Ga4P3SCl [Pmn21]
functional: r2SCAN+D4, averaged at 300 K
mean hole effective mass mh*: 0.33 mₑ

Br3 Cs1 V1 [P6_3/mmc]
functional: r2SCAN+U+rVV10, averaged at 300 K
mean hole effective mass mh*: 7.96 mₑ

ordered In0.5Al0.5S [C2/c]
functional: r2SCAN, averaged at 300 K
mean hole effective mass mh*: 0.50 mₑ

Cl5 In1 Sn2 [I4/mcm]
functional: r2SCAN, averaged at 300 K
mean hole effective mass mh*: 2.17 mₑ

α-bismuth monoiodide
functional: r2SCAN+D4, averaged at 300 K
mean hole effective mass mh*: 0.78 mₑ

As1 Ca3 N1 [Pnma]
functional: r2SCAN, without spin-orbit coupling, averaged at 300 K
mean hole effective mass mh*: 0.53 mₑ

As1 P2 Rb1 Zn4 [R-3m]
functional: r2SCAN, averaged at 300 K
mean hole effective mass mh*: 0.55 mₑ

stannite-type Cu2ZnSiTe4
functional: r2SCAN+rVV10, averaged at 300 K
mean hole effective mass mh*: 0.42 mₑ

LiTiON [Pmmn]
functional: r2SCAN, averaged at 300 K
mean hole effective mass mh*: 0.39 mₑ

NbSeS3 [P1]
functional: r2SCAN+rVV10, averaged at 300 K
mean hole effective mass mh*: 0.91 mₑ

tetragonal ZrOS [P4/nmm]
functional: a calculation of effective masses (r2SCAN on HSE06's structure, without spin-orbit coupling)
mean hole effective mass mh*: 0.57 mₑ
electron density-of-states effective mass: 0.46 mₑ
electron effective mass in the lightest direction: 0.35 mₑ
electron effective mass in the heaviest direction: 0.80 mₑ
splitting between the lowest and next conduction bands at the conduction band minimum: 0.89 eV
m*_DOS,h: 1.13 mₑ

zinc phosphorus trisulfide (Zn2P2S6) [C2/m]
functional: r2SCAN+rVV10, averaged at 300 K
mean hole effective mass mh*: 0.75 mₑ

Br2 Hf1 Ni1 S2 [R-3m]
functional: r2SCAN+rVV10, averaged at 300 K
mean hole effective mass mh*: 1.69 mₑ

alamosite (lead metasilicate)
functional: r2SCAN, averaged at 300 K
mean hole effective mass mh*: 2.78 mₑ

Al1 Ge1 Se1 [R-3m]
functional: r2SCAN+rVV10, averaged at 300 K
mean hole effective mass mh*: 0.41 mₑ

CsMnCrBr6 [R3]
functional: r2SCAN+U+rVV10, averaged at 300 K
mean hole effective mass mh*: 2.21 mₑ

Cd2Ge3O8 [C2/m]
functional: r2SCAN, averaged at 300 K
mean hole effective mass mh*: 2.21 mₑ

PtRhSe2I2 [P2/m]
functional: r2SCAN+rVV10, averaged at 300 K
mean hole effective mass mh*: 1.36 mₑ

bismuth arsenate (BiAsO4) [P4/nbm]
functional: r2SCAN, averaged at 300 K
mean hole effective mass mh*: 0.64 mₑ

O10 Pb2 Ta3 Tl1 [P4/mmm]
functional: a calculation of effective masses (r2SCAN on HSE06's structure, without spin-orbit coupling)
mean hole effective mass mh*: 0.74 mₑ
electron density-of-states effective mass: 0.89 mₑ
electron effective mass in the lightest direction: 0.30 mₑ
splitting between the lowest and next conduction bands at the conduction band minimum: 0.16 eV
m*_DOS,h: 1.37 mₑ
smallest principal effective mass of holes: 0.51 mₑ

Bi1 Li1 O2 [Ibam]
functional: r2SCAN, averaged at 300 K
mean hole effective mass mh*: 1.47 mₑ

Cu1 Nb1 S5 Sn1 [P2_1/m]
functional: r2SCAN+rVV10, averaged at 300 K
mean hole effective mass mh*: 1.41 mₑ

Cs2Al2As2O7 [P-3m1]
functional: a calculation of effective masses (r2SCAN on HSE06's structure, without spin-orbit coupling)
mean hole effective mass mh*: 8.48 mₑ
electron density-of-states effective mass: 1.75 mₑ
electron effective mass in the lightest direction: 0.86 mₑ
electron effective mass in the heaviest direction: 1.36 mₑ
splitting between the lowest and next conduction bands at the conduction band minimum: 1.15 eV
m*_DOS,h: 17.88 mₑ

Cu1 La1 S2 [P2_1/c]
functional: r2SCAN, averaged at 300 K
mean hole effective mass mh*: 0.65 mₑ